Y4Pt3Si (Pmm2) | r2SCAN | elastic constant C44 41.9 GPa | elastic constant C55 19.2 GPa | elastic constant C66 48.6 GPa